Calculated properties

With HSE06 on r2SCAN geometries, we obtain for cobalt interstitial in amorphous TiO2 (Fermi level at mid-gap) (remark: not checked against measurements; a learned potential made the glass) a charge state with the lowest formation energy of 2 e. Calculations on one Bi interstitial in FSG (SiOF) with 7% F (Fermi level at mid-gap) with DD-PBE0 on r2SCAN geometries (remark: not checked against measurements; the glass is a bond-switching model) yield a charge state with the lowest formation energy of 1 e. With DD-PBE0 on r2SCAN geometries, we obtain for aluminum interstitial in amorphous Sc2O3 (Fermi level at mid-gap) (remark: not checked against measurements; a learned potential made the glass) a charge state with the lowest formation energy of 3 e. Calculations on potassium interstitial in amorphous GeO2 (Fermi level at mid-gap) with HSE06 on r2SCAN geometries (remark: not checked against measurements; a learned potential made the glass) yield a charge state with the lowest formation energy of 1 e. With HSE06 on r2SCAN geometries, we obtain for K interstitial at the Lomer dislocation in Si (silicon) (Fd-3m) (Burgers vector 1/2⟨110⟩, line along ⟨110⟩, glide plane (001), core structure: 5/7 ring, one defect per 15.4 Å of line) (remark: not checked against measurements; the crystal between the cell's cores is strongly sheared) a thermodynamically stable defect charge state at the core, midgap Fermi level of 1 e, a ground-state charge of the defect in bulk material away from the dislocation, EF at the middle of the band gap of 1 e and a charge transition level ε(+1/-1) in the bulk, relative to the VBM of 0.87 eV. Calculations on Co interstitial at the Lomer dislocation in Ge (germanium) (Fd-3m) (Burgers vector 1/2⟨110⟩, line along ⟨110⟩, glide plane (001), core structure: 5/7 ring, one defect per 16.1 Å of line) with HSE06 on r2SCAN geometries (remark: not checked against measurements; an electronic state is unsure; the crystal between the cell's cores is strongly sheared) yield a thermodynamically stable defect charge state at the core, EF at 12% of the band gap above the VBM of 1 e and a ground-state charge of the defect in bulk material away from the dislocation, Fermi level 12% of the gap above the valence band edge of 1 e. Calculations on an extra Cu atom in hydrogenated amorphous silicon carbide (SiC:H) with 42% H (Fermi level at mid-gap) with DD-PBE0 on r2SCAN geometries (remark: not checked against measurements; the glass is a bond-switching model; no lower charge was tried) yield a charge state with the lowest formation energy of -1 e. Calculations on potassium interstitial in amorphous Al2SiO5 (Fermi level at mid-gap) with DFT (r2SCAN) (remark: not checked against measurements; a learned potential made the glass) yield a charge state with the lowest formation energy of 1 e. Calculations on magnesium interstitial in amorphous Si2N2O (Fermi level at mid-gap) with HSE06 on r2SCAN geometries (remark: not checked against measurements; a learned potential made the glass; no lower charge was tried; the guest binds to a flaw of the glass in some cells) yield a charge state with the lowest formation energy of 0.00 e. Calculations on tin interstitial in amorphous Al2O3 (Fermi level at mid-gap) with PBEsol on r2SCAN geometries (remark: not checked against measurements; a learned potential made the glass; this method may prefer other sites) yield a charge state with the lowest formation energy of 2 e. Calculations on Cu on Si's site at the C core of the basal 30° Shockley partial in SiC (P63mc) (4H polytype, Burgers vector 1/3⟨1-100⟩, line along ⟨11-20⟩, glide plane (0001), core structure: glide set, with its core atoms paired along the line, one defect per 12.3 Å of line) with HSE06 on r2SCAN geometries (remark: not checked against measurements) yield a thermodynamically stable defect charge state at the core, midgap Fermi level of -1 e, a ground-state charge of the defect in bulk material away from the dislocation, EF at the middle of the band gap of -1 e, a charge transition level ε(0/-1) at the dislocation core, relative to the bulk VBM of 1.12 eV, a charge transition level ε(+1/0) in the bulk, relative to the VBM of 0.05 eV, a charge transition level ε(0/-1) in the bulk, relative to the VBM of 1.23 eV and a charge transition level ε(-1/-2) in the bulk, relative to the VBM of 1.87 eV. With r2SCAN+rVV10 on r2SCAN geometries, we obtain for zinc interstitial in amorphous In2O3 (Fermi level at mid-gap) (remark: not checked against measurements; a learned potential made the glass) a charge state with the lowest formation energy of 2 e. Calculations on Al on Ga's site at the threading screw (c-type) dislocation in GaN (P63mc) (Burgers vector [0001], line along [0001], lowest core structure found, one defect per 10.4 Å of line) with HSE06 on r2SCAN geometries (remark: not checked against measurements) yield a thermodynamically stable defect charge state at the core, midgap Fermi level of 0.00 e and a ground-state charge of the defect in bulk material away from the dislocation, EF at the middle of the band gap of 0.00 e. Calculations on sodium interstitial in amorphous LaAlO3 (Fermi level at mid-gap) with DD-PBE0 on r2SCAN geometries (remark: not checked against measurements; a learned potential made the glass) yield a charge state with the lowest formation energy of 1 e. Calculations on Mn on Ga's site at the Ga core of the 30° Shockley partial in GaAs (F-43m) (Burgers vector 1/6⟨112⟩, line along ⟨110⟩, glide plane (111), core structure: glide set, with its core atoms paired along the line, one defect per 16.0 Å of line) with HSE06 on r2SCAN geometries (remark: not checked against measurements) yield a thermodynamically stable defect charge state at the core, midgap Fermi level of -1 e, a ground-state charge of the defect in bulk material away from the dislocation, EF at the middle of the band gap of -1 e and a charge transition level ε(0/-1) in the bulk, relative to the VBM of 0.09 eV. Calculations on an added Ba atom in a-SiCN:H (H content 39 at.%) (Fermi level at mid-gap) with HSE06 on r2SCAN geometries (remark: not checked against measurements; the glass is a bond-switching model; no lower charge was tried) yield a charge state with the lowest formation energy of 0.00 e. With PBEsol on r2SCAN geometries, we obtain for one extra Co atom in organosilicate glass (SiCOH) with a 1:1 methyl:Si ratio (Fermi level at mid-gap) (remark: not checked against measurements; the glass is a bond-switching model; a higher charge may be more stable) a charge state with the lowest formation energy of 1 e. Calculations on an extra Cu atom in amorphous CaMgSi2O6 (Fermi level at mid-gap) with PBEsol on r2SCAN geometries (remark: not checked against measurements; a learned potential made the glass) yield a charge state with the lowest formation energy of 1 e. Calculations on an extra In atom in porous organosilicate glass (SiCOH) with two methyl groups to three Si (Fermi level at mid-gap) with HSE06 on r2SCAN geometries (remark: not checked against measurements; the glass is a bond-switching model) yield a charge state with the lowest formation energy of 1 e. Calculations on molybdenum interstitial in amorphous GeO2 (Fermi level at mid-gap) with r2SCAN+rVV10 on r2SCAN geometries (remark: not checked against measurements; a learned potential made the glass; a higher charge may be more stable) yield a charge state with the lowest formation energy of 1 e. With r2SCAN+rVV10 on r2SCAN geometries, we obtain for cobalt interstitial in amorphous Si2N2O (Fermi level at mid-gap) (remark: not checked against measurements; a learned potential made the glass; the guest binds to a flaw of the glass in some cells) a charge state with the lowest formation energy of 0.00 e. Calculations on an added cobalt atom in borosilicate glass with B:Si = 4:15 (Fermi level at mid-gap) with PBEsol on r2SCAN geometries (remark: not checked against measurements; the glass is a bond-switching model) yield a charge state with the lowest formation energy of 1 e. With DD-PBE0 on r2SCAN geometries, we obtain for lithium interstitial in amorphous ZrO2 (Fermi level at mid-gap) (remark: not checked against measurements; a learned potential made the glass) a charge state with the lowest formation energy of 1 e. Calculations on a-SiOC with 9% C and no H, with a single Zn interstitial (Fermi level at mid-gap) with HSE06 on r2SCAN geometries (remark: not checked against measurements; the glass is a bond-switching model; no lower charge was tried) yield a charge state with the lowest formation energy of 0.00 e.